[DFT (PBEsol)] TiCuK2S4 [No. 187], Se incorporated on the S sublattice (Se_S) (next to 3 Cu), 1 of 16 replaced: near-Fermi-level density of states (DOS, window half-width ≈ 0.4 eV) = 0.464 states/eV per atom, electron spin polarization in an energy window around EF = -19.68 %, total spin moment per cell = 3.31 μB, highest spin magnetic moment among all atomic sites = 0.283 μB
[AM05] HfOTe [No. 156] (remark: doubtful: the average over energy may be far from the value at the Fermi level itself, and can even change the other way): near-Fermi-level density of states (DOS, window half-width ≈ 0.4 eV) = 0.428 states/eV per atom
[DFT-LDA] RuSc [No. 166], neutral antisite Sc on the Ru sublattice (Sc_Ru), +2% biaxial strain in the (111) plane, 32-atom supercell: near-Fermi-level density of states (DOS, window half-width ≈ 0.4 eV) = 0.679 states/eV per atom
[DFT (PBE)] Ni5Au7AgIn3 [Amm2]: near-Fermi-level density of states (DOS, window half-width ≈ 0.4 eV) = 0.631 states/eV per atom
[DFT (PBEsol)] SnCu4Mg [No. 216], neutral vacant Sn site (Va_Sn), supercell of 24 atoms: near-Fermi-level density of states (DOS, window half-width ≈ 0.4 eV) = 0.327 states/eV per atom
[DFT (PBE)] zirconium nitride [No. 194], C incorporated on the N sublattice (C_N), 1 of 18 replaced: near-Fermi-level density of states (DOS, window half-width ≈ 0.4 eV) = 0.277 states/eV per atom
[r2SCAN meta-GGA] Zr2Hf3C5 [No. 166], Sc incorporated on the Zr sublattice (Sc_Zr), 16.7% Sc doping: near-Fermi-level density of states (DOS, window half-width ≈ 0.4 eV) = 0.146 states/eV per atom
[WC] Zn2Li2CaBa [No. 38]: near-Fermi-level density of states (DOS, window half-width ≈ 0.4 eV) = 0.699 states/eV per atom
[r2SCAN meta-GGA] tungsten digermanide [No. 139], neutral vacant Ge site (Va_Ge), supercell of 48 atoms: near-Fermi-level density of states (DOS, window half-width ≈ 0.4 eV) = 0.281 states/eV per atom
[GFN1-xTB (tight binding)] Si3C2Ge [No. 156]: near-Fermi-level density of states (DOS, window half-width ≈ 0.4 eV) = 0.125 states/eV per atom
[DFT (PBE)] frohbergite (iron ditelluride): near-Fermi-level density of states (DOS, window half-width ≈ 0.4 eV) = 0.321 states/eV per atom
[r2SCAN meta-GGA] TlGaSeTe, As substituting for Te in a sheet, 25% As: near-Fermi-level density of states (DOS, window half-width ≈ 0.4 eV) = 0.138 states/eV per atom
[DFT (PBEsol)] AgAu2Pt3 [No. 38]: near-Fermi-level density of states (DOS, window half-width ≈ 0.4 eV) = 0.548 states/eV per atom
[r2SCAN+rVV10] Ni3VTe8 [No. 12]: near-Fermi-level density of states (DOS, window half-width ≈ 0.4 eV) = 0.536 states/eV per atom, electron spin polarization in an energy window around EF = 21.26 %, highest spin magnetic moment among all atomic sites = 1.910 μB
[r2SCAN+rVV10] LaRu3B2 [P6/mmm], Cl substituting for B, 1 in 12: near-Fermi-level density of states (DOS, window half-width ≈ 0.4 eV) = 0.607 states/eV per atom
[PBE+U] V3TiO8 [No. 10], P incorporated on the O sublattice (P_O) (site 3 of 4), 12.5% P doping: near-Fermi-level density of states (DOS, window half-width ≈ 0.4 eV) = 0.136 states/eV per atom, electron spin polarization in an energy window around EF = 47.50 %, total spin moment per cell = 4.193 μB, highest spin magnetic moment among all atomic sites = 1.779 μB